[HSE06 on r2SCAN geometries] amorphous InGaZnO4 generated with a cooling rate of 3 K/ps, O atom (bonded to 2 In and 1 Ga; 3.55 Å from the defect) at interstitial H (charge +1; as a hydroxyl; nearest metals Zn at 2.4 Å, In at 2.6 Å, In at 2.7 Å, In at 2.8 Å and In at 2.8 Å) (remark: such values missed their lab check; a learned potential made the glass): ¹⁷O quadrupole coupling constant (C_Q) = 6.05 MHz
[r²SCAN] Si0.5Ge0.5(100)-2×1 passivated with one chlorine atom per dimer atom, one impact of a neutral 50 eV Ar atom, incident along the normal, aimed at a point 0.1 Å from the middle of the widest gap between the top atoms, on a line that passes 1.85 Å from Ge 1.2 Å below the top and 0.23 Å from Ge 2.5 Å below the top, slab at 0 K, at the moment of the greatest force on the projectile (remark: not checked against measurements; one trajectory, not a mean): potential energy V (zero for the slab at rest with the projectile far away) = 34.23 eV
[PBEsol on r2SCAN geometries] sodium interstitial in amorphous Ti37Al27C36, relaxed from the largest voids, site-averaged (remark: the same calculation in r2SCAN missed its lab check; a learned potential made the glass; the glass settled further at some sites; other atoms move most in some hops; single hops understate the barrier to diffusion): lowest hopping barrier (single jump) = 1.02 eV, solution energy at the easiest hop's saddle against bulk Na = 2.86 eV
[PBEsol on rescaled r2SCAN geometries] MoSi2 (I4/mmm), freestanding (101) thin film (t = 0.59 nm), 6 atomic planes, both surfaces ending in Si 0.99 Å above the adjacent Mo plane as cut, ordered F overlayer adsorbed on the upper surface at a coverage of 7.4 atoms nm⁻² (remark: this method missed its lab check on elements' work functions): average work function of the top and bottom surfaces = 4.99 eV
[RPBE//rev-vdW-DF2] the reaction MoOF* → MoF* + O* on Mo(321) (remark: this method puts whole depositions too far uphill): reaction energy relative to isolated adsorbed species, without coadsorbate interactions = -0.25 eV
[CCSD(T)//PBE0-D3(BJ)] gas-phase reaction SiH2(NHtBu)2 → SiH2(NH2)(NHtBu) + Me2C=CH2 (remark: not checked against measurements): one-step activation enthalpy at 298 K = 303.1 kJ mol⁻¹
[scalar-relativistic CCSD(T)] pair of neutral S and Sn atoms in vacuum, lowest state identified, atoms colliding head-on, vs. initial relative kinetic energy (remark: not checked against measurements): distance of closest approach r_0 at E = 1000 eV = 0.572 Å, distance of closest approach r_0 at E = 3000 eV = 0.3863 Å
[r2SCAN+rVV10//rev-vdW-DF2] reaction AlH(EtCp)* → Al(EtCp)* + H* on Al-terminated RuAl(100) (remark: the same calculation in rev-vdW-DF2 missed its lab check): reaction barrier measured from the adsorbed reactant = 0.89 eV
[r2SCAN-D4//ωB97X-D3(BJ)] electron-induced dipolar dissociation of gaseous RuHF2 into F⁻ and RuHF⁺ (remark: not checked against measurements): thermodynamic energy threshold E_thr at 0 K = 10.59 eV
[r²SCAN] Cu (Fm-3m), free-standing 1.86 nm thick (111) film, 9 atomic layers, with 9 H atoms/nm² adsorbed in an ordered layer on the top face (remark: not checked against measurements): [E(slab + n H) − E(slab) − (n/2) E(H2)]/n without ZPE = -0.27 eV
[ωB97M-V//ωB97X-D3(BJ)] gaseous AsI, name: arsenic monoiodide: energy change of the cation on relaxation from the neutral geometry = -0.09 eV, E(anion//anion) − E(anion//neutral) = -0.12 eV
[HSE] O-site vacancy in 2:1 In:Ga amorphous oxide (cation atomic ratio), sample #8 (180 atoms), Fermi level at the CBM, relative to ½O2 (remark: a learned potential made the glass; not checked against measurements): formation energy at the most stable site in charge state +2 = 0.99 eV, formation energy at the most stable site in charge state 0 = 2.21 eV
[r2SCAN+rVV10] GaCl3 adsorbed on bare Rh(111), coverage 1.01 per nm², intact (remark: at best metastable, as a reacted form is lower in r2SCAN+rVV10): Q_Bader(adsorbate), net = -0.32 e, ΔΦ = 0.65 eV
[PBEsol on HSE06 geometries] baddeleyite-type HfO2, C in an interstitial position, charge +3, spin 1/2, about C1 symmetry, nucleus: O with 1 C at 1.36 Å and 3 Hf at 2.19 to 2.33 Å, 1.36 Å from the atom with the most spin (remark: this charge is never the stable one): isotropic ¹⁷O hyperfine constant A_iso = -29.5 MHz, uniaxial hyperfine constant b of the oxygen-17 nucleus (A∥ = a + 2b) = -17.3 MHz, C_Q(¹⁷O) = -7.02 MHz, spin-up minus spin-down electron count in the atom's Voronoi cell = 0.100 electrons
[harmonic transition-state theory on rev-vdW-DF2] CH2C* → CHC* + H* on Al/Co-terminated CoAl(110) (remark: this method missed its lab check on barriers): log₁₀ of the forward rate constant k_f (s⁻¹) at 200 °C = 5.2, log₁₀ of the forward rate constant k_f (s⁻¹) at 300 °C = 6.7, log₁₀ of the forward rate constant k_f (s⁻¹) at 400 °C = 7.7, 300 °C reverse rate constant per site at unit coverages, log10(k/s⁻¹) = 5.5
[r2SCAN-D4//ωB97X-D3(BJ)] gaseous CuHCl, name: chlorohydridocopper (remark: not checked against measurements): vertical ionisation energy (VIE) = 10.66 eV, adiabatic IP (cation undergoes rearrangement) = 7.78 eV